Computed values

BaMnTaN3 in I4mm
functional: r2SCAN
enthalpy of formation: -1.11 eV per atom

Na3Sr5Nb4V4O24 in C2
functional: r2SCAN
enthalpy of formation: -2.94 eV per atom

cadmium telluride (CdTe) in P42/mnm
functional: r²SCAN+rVV10
enthalpy of formation: -0.47 eV per atom
measured: CdTe (sphalerite, F-43m): formation enthalpy -0.527 eV/atom

MgBeS2 in P3m1
functional: r²SCANh
enthalpy of formation: -1.30 eV per atom

Sr2La2O5 in Cmce
functional: HSE06
enthalpy of formation: -3.10 eV per atom

YFeC in P42/mmc
functional: PBEsol
enthalpy of formation: -0.24 eV per atom

Ca3ScAlSb4 in C2/m
functional: r2SCAN
enthalpy of formation: -0.97 eV per atom

LuMnB2 in Pnma
functional: r2SCAN
enthalpy of formation: -0.54 eV per atom

PdGeS3 in C2/m
functional: rev-vdW-DF2
enthalpy of formation: -0.38 eV per atom

ThTaN3 in Pnma
functional: B3LYP
enthalpy of formation: -1.70 eV per atom

Sr2CaH6 in P21/c
functional: r2SCAN
enthalpy of formation: -0.66 eV per atom

CoMoF7 in P-3
functional: r²SCAN+U+rVV10
enthalpy of formation: -2.52 eV per atom

SrRhAs in P213, no spin
functional: r²SCAN+rVV10
enthalpy of formation: -0.99 eV per atom

YZrAsS5 in P-1
functional: r²SCAN+rVV10
enthalpy of formation: -1.38 eV per atom

WReN2 in P-3m1
functional: r2SCAN
enthalpy of formation: -0.12 eV per atom

Sr2ZnGe in P21/m
functional: r2SCAN
enthalpy of formation: -0.51 eV per atom

NiAs2S4 in Pnma
functional: r²SCAN+rVV10
enthalpy of formation: -0.25 eV per atom

TaMoFe4 in F-43m
functional: r2SCAN
enthalpy of formation: 0.01 eV per atom

MnAl3N4 in Cm
functional: r2SCAN
enthalpy of formation: -1.26 eV per atom

Ni2Sb2Te5 in R-3m
functional: r²SCAN+rVV10
enthalpy of formation: -0.14 eV per atom

CaPd3 in P63/mmc
functional: r2SCAN
enthalpy of formation: -0.48 eV per atom

Ti4MnN2 in Cmcm
functional: r2SCAN
enthalpy of formation: -1.17 eV per atom

FrDy2AlO5 in P-6m2
functional: r2SCAN
enthalpy of formation: -3.13 eV per atom

Y4ZrSi in Cmcm
functional: r2SCAN
enthalpy of formation: -0.33 eV per atom

MgCdSi in Pm
functional: r2SCAN
enthalpy of formation: -0.03 eV per atom

Ru2Be17 in R-3m
functional: r2SCAN
enthalpy of formation: -0.20 eV per atom

Ga2SiN3 in Imm2
functional: r2SCAN
enthalpy of formation: -0.79 eV per atom

CrGe4 in I4/mmm
functional: r2SCAN
enthalpy of formation: 0.15 eV per atom

Y6Rh5Cu in Cmmm
functional: r2SCAN
enthalpy of formation: -0.76 eV per atom

Li6LaAs3 in P2/c
functional: r2SCAN
enthalpy of formation: -0.99 eV per atom

Zn2Ga3Ge5 in P2/c
functional: r2SCAN
enthalpy of formation: 0.05 eV per atom

InZr3N5 in C2/m
functional: r2SCAN
enthalpy of formation: -1.35 eV per atom